{"compound": "C on Ga's site with added H near the interface of Al2O3 on GaN(0001)", "system": "Al2O3/GaN interface 1, gallium-polar (0001) orientation of the GaN, 5.9 Å into the GaN", "method": "r²SCAN", "remark": "one site in one model; not checked against measurements", "binding energy of H (positive for bound) referenced to the H interstitial 5.1 Å deep in GaN, EF at the conduction-band minimum of GaN [eV]": 2.86}